Simulation summary

| Compound | Space group | Theory | Remark | Energy of mixing from Sr2Ga3 and Sr2Al3 in the Cmcm structure [meV/atom] |
|---|---|---|---|---|
| Sr$_{4}$Al$_{5}$Ga | Amm2 | GGA-PBEsol | doubtful: the cell and its end members may not have kept one structure | 5.787 |